First-principles data

Calculations on MgPd₂Ga (Cmcm) with r2SCAN yield a volume-normalized absorption cross section of a small nanosphere in water (400–700 nm) of 36 μm²/μm³ and a volume-normalized absorption cross section of a small nanosphere in water (700–1350 nm) of 2.1 μm²/μm³. With r2SCAN, we obtain for Ba₄AcIr₃O₁₂ (C2/m) an average QTAIM charge of Ba of 1.62 e, an average QTAIM charge of Ac of 2.24 e, an average QTAIM charge of Ir of 1.75 e and an average QTAIM charge of O of -1.16 e. Calculations on PaO(OH)Se (P2₁/m) with r2SCAN yield an O–H nearest-neighbor distance of 0.97 angstrom, a Pa–O nearest-neighbor distance of 2.22 angstrom and a H–Se nearest-neighbor distance of 2.60 angstrom. With r2SCAN+rVV10, we obtain for Sc₄C₂F₃ (P3̄m1) a bulk modulus of 75 GPa. With r2SCAN+U shifted to the HSE06 gap, we obtain for BiCr₂SbO₈ (Cmmm) a zero-frequency electronic refractive index of 2.26, an ε_inf of 5.09, an index of refraction at 589 nm of 2.41, a Δn (long-wavelength limit) of 0.143, a birefringence Δn at 589 nm of 0.127 and an E_onset (direct absorption, α = 1/μm) of 2.44 eV. With HSE06, we obtain for Sr₃ScCrO₆ (R3̄c) a calculated minimum vertical gap between the valence and conduction bands of 4.66 eV. With r2SCAN, we obtain for Na₂NiSe₂ (Cmc2₁) an average QTAIM charge of Na of 0.85 e, an average QTAIM charge of Ni of 0.26 e and an average QTAIM charge of Se of -0.98 e. With r2SCAN+U, we obtain for CrSbO4 (Cmmm) a spacing between the uppermost valence band and the next one of like spin of 0.74 eV. Calculations on Rb₂WBr₄F₂ (C2/m) with r2SCAN+U+rVV10 yield a W–F nearest-neighbor distance of 1.94 angstrom, a W–Br nearest-neighbor distance of 2.57 angstrom and a Rb–F nearest-neighbor distance of 2.88 angstrom. Calculations on Hf₂FeCoRh₂Al₂ (P4̄m2) with r2SCAN yield a resistivity–mean free path product along the worst axis of 37.8 ×10⁻¹⁶ Ω m². Calculations on Ti₆NiRh (I4/mmm) with r2SCAN yield an atomic volume of 15.5 Å³/atom. Calculations on K2S5 (P212121) with r2SCAN+rVV10 yield an E_hull of 0.0 meV per atom, a cohesive energy of 3.18 eV/atom and a density ρ of 2.23 g/cm³. In the lab, K2S5 (P212121) shows a density of 2.128 g/cm³. With r2SCAN, we obtain for HfZr8Co2 (P-1) a DOS at the Fermi level (SOC included) of 0.93 per eV per atom and a spin-orbit-corrected cohesive energy E_coh of 5.48 eV/atom. Calculations on BaPtSi (P2₁3) with r2SCAN yield an E_f of -1.08 eV/atom. Calculations on CeAuZn (Pnma) with r2SCAN yield an atomic volume of 21.9 Å³/atom. Calculations on CuScF₅ (C2/c) with r2SCAN+U yield an average QTAIM atomic volume of Cu of 9.6 Å³, an average QTAIM atomic volume of Sc of 8.1 Å³ and an average QTAIM atomic volume of F of 14.4 Å³. With r2SCAN+rVV10, we obtain for Li₂ScGaBr₆ (R3) an average QTAIM charge of Li of 0.91 e, an average QTAIM charge of Sc of 1.92 e, an average QTAIM charge of Ga of 0.69 e and an average QTAIM charge of Br of -0.74 e. Calculations on Li2Cu2TeO6 (C2/m) with r2SCAN yield an electron effective mass m* of 20.00 m_0. Calculations on Y₃Pt₂Sn₄ (C2/m) with r2SCAN yield an Y 4d electron count per atom (filled states) of 2.0, an occupied Y 4d band centre relative to E_F of -2.41 eV, a Pt 5d electron count per atom (filled states) of 9.1, an occupied Pt 5d band centre relative to E_F of -3.47 eV, a Sn 5s electron count per atom (filled states) of 1.3 and an occupied Sn 5s band centre relative to E_F of -7.96 eV. With r2SCAN, we obtain for Pd₈Cu₂Al (C2/m) a Pd–Cu nearest-neighbor distance of 2.63 angstrom and a Pd–Al nearest-neighbor distance of 2.65 angstrom. With r2SCAN, we obtain for Zn2TiO4 (Imma) an average QTAIM charge of Zn of 1.36 e, an average QTAIM charge of Ti of 2.34 e and an average QTAIM charge of O of -1.26 e. Calculations on Tl₂BaCeSe₄ (P2/m) with r2SCAN+rVV10 yield an energy offset between the first and second valence bands of 0.72 eV. Calculations on V₂MoZn (Cmmm) with r2SCAN yield a largest on-site spin moment (sphere-integrated) of 1.24 μB. Calculations on SrAu₃Sn₂ (C2/m) with r2SCAN yield an atomic volume of 23.1 Å³/atom. With r2SCAN+rVV10, we obtain for CsAgZnS₂ (Cmme) an average QTAIM charge of Cs of 0.82 e, an average QTAIM charge of Ag of 0.27 e, an average QTAIM charge of Zn of 0.92 e and an average QTAIM charge of S of -1.00 e. Calculations on Tl₂IrBr₂F₄ (C2/m) with r2SCAN+rVV10 yield a m_e*[010] of 7.6 m_0, a conduction-band effective mass at 2° from the normal to the (001) plane of 29 m_0 and an effective mass of electrons at an angle of 2° to the crystallographic a axis of 33 m_0. Calculations on Tl₅In₂GaSe₈ (P4̄2m) with r2SCAN+rVV10 yield an E_hull of 7 meV per atom, a cohesive energy of 3.19 eV/atom, a density ρ of 7.37 g/cm³ and a SOC-corrected formation energy of -0.549 eV/atom. With HSE06, we obtain for DyMn₂O₅ (Pbam) (remark: 4f levels left out) a calculated minimum vertical gap between the valence and conduction bands of 3.12 eV. Calculations on ScW2Al4 (I4/mmm) with r2SCAN yield a DOS at the Fermi level (SOC included) of 0.42 per eV per atom and a spin-orbit-corrected cohesive energy E_coh of 5.09 eV/atom. With r2SCAN, we obtain for TlInF₃ (I4/mmm) a calculated electronic band gap of 3.02 eV. Calculations on Cs₂RbCoF₆ (Immm) with HSE06 yield a highest Co on-site moment magnitude within atom-centered spheres of 3.22 μB and a highest F on-site moment magnitude within atom-centered spheres of 0.10 μB. Calculations on LiCrSi₂O₆ (C2/c) with r2SCAN+U yield a density-of-states mass of conduction electrons of 9.6 m_0, an effective density of states at the conduction band edge at 300 K of 7.5e+20 cm^-3, a gap to the next-higher conduction band in the same spin channel of 0.00 eV, an effective mass of a hole (m*_h) of 14 m_0, a valence band DOS mass of 14 m_0 and an effective density of states at the valence band edge at 300 K of 1.4e+21 cm^-3.